Calculations on an O atom (bonded to 2 In and 1 Ga; to 3 In and 1 Ga without the defect; 2.56 Å from the defect) at an O vacancy holding one H (charge +1; as H on metal; the missing O was bonded to 4 In; nearest metals In at 2.0 Å, In at 2.5 Å, In at 2.6 Å, In at 3.4 Å and In at 4.2 Å) in amorphous mixed oxide of indium, gallium and zinc in the atomic proportions 10:1:1 with DFT (r2SCAN) (remark: such values missed their lab check; a learned potential made the glass) yield a quadrupole coupling C_Q of ¹⁷O of 3.07 MHz and a field-gradient asymmetry η of 0.60.
Calculations on a F–Nb defect pair (FO–NbHf) in monoclinic HfO₂ (charge +1, spin 1/2, on the O site with 3 Hf at a mean 2.08 Å, about C1 symmetry, nucleus: Hf with 7 O at 2.04 to 2.25 Å, 3.56 Å from the atom with the most spin) with hybrid DFT (HSE06) yield a net spin on the atom (in its Voronoi cell) of 0.003 electrons and a net d spin on the atom (in its PAW sphere) of 0.003 electrons.
With CCSD(T)//ωB97X-D3(BJ), we obtain for the gas-phase ion-pair formation e⁻ + GaMe(OtBu) → GaMe⁺ + OtBu⁻ + e⁻ (remark: not checked against measurements) a thermochemical threshold energy at 0 K of 8.47 eV.
Calculations on the aqueous cleavage of the Si-N bond of SiF3-NHSiH3 (a cluster model of silicon nitride) by H3PO4 (1 further explicit water, etchant at 1 mol/L, associative path) with LC-ωPBE-D3(BJ)/SMD//B3LYP-D4 (remark: this method missed its lab check) yield a Gibbs energy of the third intermediate relative to the separated reactants (adduct, 25 °C) of -34.0 kJ/mol, a Gibbs energy of the fourth transition state relative to the separated reactants (Si-N breaks and 2 H transfers, 25 °C) of 20.6 kJ/mol and a Gibbs energy of the product complex relative to the separated reactants (25 °C) of -52.4 kJ/mol.